First-principles data

At the r²SCAN+rVV10 level, the band of the Si-O stretch of OH bonded to Si (mixed with the motion of the slab's own bonds; 4 modes per cell) at the reacting site before the step O-H* + SiMe3(OMe) → O-SiMe2(OMe)* + CH4 on amorphous SiO$_{2}$ with 4.1 OH/nm² (1.5 nm² per periodic cell) (remark: one small patch, and a learned potential made the glass) shows a mean length of the bonds involved in the stretch of 1.618 Å, a longitudinal Cartesian force constant between the bonded atoms of 28.2 eV/Å² and a participation of the named motion in the band of 78 %.